interstitial O in the near-interface region of the Al2O3/Ga-terminated GaAs(001) system, 6.2 Å into the amorphous Al2O3 from interface 1, the upper cation-terminated (001) face of GaAs against Al2O3, bonded to 1 Al + 1 O at charge 0, bonded to 3 Al at charge -2, Fermi level at the VBM of GaAs, against O2 molecules by HISS (remark: one site in one model; the defect moves or rebonds away from this site; not converged with the cell's size; its depth differs with its charge; not checked against measurements) => formation energy (charge -2) 0.09 eV